AgCd<sub>2</sub>InSe<sub>4</sub> (I-42m) was studied in DFT-PBEsol, where its min. optical phonon freq. at Γ (imag. as negative) equals 33.63 cm-1, its Tr(κ<sub>L</sub>)/3 at 300 K equals 2.832 W m-1 K-1, its basal-plane (⊥ c) lattice thermal conductivity at T = 300 K equals 2.768 W m-1 K-1, its κ<sub>ph</sub> ∥ c at 300 K equals 2.960 W m-1 K-1 and its mean κ<sub>lat</sub> of the monoisotopic crystal at T = 300 K equals 2.851 W m-1 K-1.

Within DFT-PBEsol, Mn2CoZn (P4mm) (at 10 GPa) (remark: doubtful) is found to have a min. optical phonon freq. at Γ (imag. as negative) of 179.5 cm-1.

NbRh2Hg (I4/mmm) (+1% biaxial strain in the (001) plane) was studied in DFT-r2SCAN, where its min. optical phonon freq. at Γ (imag. as negative) equals 94.75 cm-1.

Within DFT-r2SCAN, ZrNb<sub>3</sub>C<sub>2</sub>P<sub>2</sub> (P3m1) is found to have a min. optical phonon freq. at Γ (imag. as negative) of 122.3 cm-1.

KCuC2 (P4/mmm) was studied in DFT-HSE06, where its min. optical phonon freq. at Γ (imag. as negative) equals 64.91 cm-1.

Within DFT-PBEsol, MgZnHg4Se4Te2 (Cm) is found to have a min. optical phonon freq. at Γ (imag. as negative) of 22.15 cm-1.

FrInSe<sub>2</sub> (R-3m) was studied in HISS, where its min. optical phonon freq. at Γ (imag. as negative) equals 43.77 cm-1.

Within PET-OMAD-S (machine-learned potential), PtAgZn<sub>2</sub> (Fm-3m) is found to have a min. optical phonon freq. at Γ (imag. as negative) of 106.4 cm-1.

Within DFT-PBEsol, In<sub>4</sub>AlSb<sub>5</sub> (I-4) is found to have a min. optical phonon freq. at Γ (imag. as negative) of 48.34 cm-1, a Tr(κ<sub>L</sub>)/3 at 300 K of 8.699 W m-1 K-1, a basal-plane (⊥ c) lattice thermal conductivity at T = 300 K of 8.827 W m-1 K-1, a κ<sub>ph</sub> ∥ c at 300 K of 8.442 W m-1 K-1 and a mean κ<sub>lat</sub> of the monoisotopic crystal at T = 300 K of 8.736 W m-1 K-1.

Within DFT-HSE06, Be<sub>5</sub>STe<sub>4</sub> (R3m) ((10-10) biaxial strain, ε = +2%) is found to have a min. optical phonon freq. at Γ (imag. as negative) of 49.70 cm-1.

Ti<sub>2</sub>Si<sub>2</sub>TeSe (P4mm) was studied in DFT-PBEsol, where its min. optical phonon freq. at Γ (imag. as negative) equals 104.0 cm-1.

Within DFT-r2SCAN, alpha-AgGaO<sub>2</sub> (R-3m) (-1% [11-20] uniaxial strain) is found to have a min. optical phonon freq. at Γ (imag. as negative) of 79.84 cm-1.

Within DFT-PBEsol, Pt<sub>5</sub>Ge (C2/m) is found to have a min. optical phonon freq. at Γ (imag. as negative) of 55.00 cm-1.

Within DFT-PBEsol, Cs2SrH4 (I4/mmm) is found to have a min. optical phonon freq. at Γ (imag. as negative) of 42.25 cm-1, an average electronic part of the relative permittivity of 3.308, a directionally averaged long-wavelength refractive index of 1.819 and a signed birefringence (n<sub>ε</sub> − n<sub>ω</sub>) of 0.004.

MoRuHg (I4mm) was studied in HSE12s, where its min. optical phonon freq. at Γ (imag. as negative) equals 77.42 cm-1.

Within DFT-PBEsol, stannite Cu2ZnGeS4 (I-42m) (+2.4% uniaxial strain along [001], other dimensions held) is found to have a min. optical phonon freq. at Γ (imag. as negative) of 82.74 cm-1.